Computed values

According to B3LYP-D4/C-PCM with no outer waters, the [Co(C2H6O2)(H2O)4]²⁺ complex in water (octahedral, quartet, ligand bound by 2 alcohol OH, protonated at coordinated alcohol O ×2; ligand, in any protonation state: ethylene glycol) has a shortest bond length from Co to the ligand's alcohol OH of 2.132 Å, a longest bond length from Co to the ligand's alcohol OH of 2.144 Å, a shortest Co–O(water) distance of 2.105 Å and a longest Co–water bond distance of 2.114 Å.